* Ni2CuCoFe4 [P4/mmm], (1+1) SL: EAM (force field) C44 91.54 GPa
* Pb2Mn3V3 [P-6m2]: PET-OMat-S (machine-learned potential) C44 57.66 GPa, highest zone-center phonon frequency of the computed cell 275.9 cm⁻¹
* Al2GaIn3As6 [P-4m2]: MACE-MPA-0 (machine-learned potential) C44 37.93 GPa, highest zone-center phonon frequency of the computed cell 328.1 cm⁻¹, VRH Poisson's ratio 0.316, empirically estimated Vickers hardness 3.861 GPa, longitudinal wave velocity of the polycrystalline aggregate 4.448 km s⁻¹, S-wave velocity of the polycrystalline material 2.309 km s⁻¹
* Ni2Fe [P-6m2]: EAM (force field) C44 41.18 GPa, highest zone-center phonon frequency of the computed cell 294.0 cm⁻¹, VRH Poisson's ratio 0.330, longitudinal wave velocity of the polycrystalline aggregate 5.008 km s⁻¹, S-wave velocity of the polycrystalline material 2.521 km s⁻¹, Debye temperature (elastic) 376.2 K
* In2Al4As4BiP [P3m1], (1+1) SL: PET-OMat-S (machine-learned potential) C44 23.99 GPa, VRH Poisson's ratio 0.292, longitudinal wave velocity of the polycrystalline aggregate 4.449 km s⁻¹, S-wave velocity of the polycrystalline material 2.410 km s⁻¹, Debye temperature (elastic) 269.6 K
* BiLi2SbS4 [P4/mmm], (1+1) SL: MACE-MPA-0 (machine-learned potential) C44 25.53 GPa, VRH Poisson's ratio 0.271, longitudinal wave velocity of the polycrystalline aggregate 4.744 km s⁻¹, S-wave velocity of the polycrystalline material 2.660 km s⁻¹, Debye temperature (elastic) 319.4 K
* 1T-hafnium diselenide: PBE+D3(BJ) C44 14.77 GPa, VRH Poisson's ratio 0.205
* Zn2Hg2TeSSe2 [R3m], (1+1) SL: Stillinger-Weber (force field) C44 22.25 GPa
* Zn2Hg2SeSTe2 [P3m1], (1+1) SL: Stillinger-Weber (force field) C44 20.89 GPa
* PbSnGeSi [P-4m2], (2+2) SL: SevenNet-0 (machine-learned potential) C44 14.28 GPa
* CsSc2CAs [P4mm]: PET-OMAD-S (machine-learned potential) C44 3.04 GPa, highest zone-center phonon frequency of the computed cell 406.7 cm⁻¹, VRH Poisson's ratio 0.325
* GeSSe [P3m1]: LDA C44 14.70 GPa, highest zone-center phonon frequency of the computed cell 349.9 cm⁻¹, VRH Poisson's ratio 0.295
* NiCoCrTiSb2 [R3m], (1+1) SL: SevenNet-l3i5 (machine-learned potential) C44 46.64 GPa, highest zone-center phonon frequency of the computed cell 239.1 cm⁻¹
* In2PSb [R3m]: SevenNet-0 (machine-learned potential) C44 9.80 GPa, highest zone-center phonon frequency of the computed cell 278.9 cm⁻¹, VRH Poisson's ratio 0.360, empirically estimated Vickers hardness 1.785 GPa, longitudinal wave velocity of the polycrystalline aggregate 3.269 km s⁻¹, S-wave velocity of the polycrystalline material 1.529 km s⁻¹
* Mo2TeSSe2 [R3m], (1+1) SL: PET-MAD-S 1.6+D3(BJ) (machine-learned potential) C44 8.90 GPa, VRH Poisson's ratio 0.226
* Hg2CdZnS4 [P3m1], (1+1) SL: PET-OMat-S (machine-learned potential) C44 17.08 GPa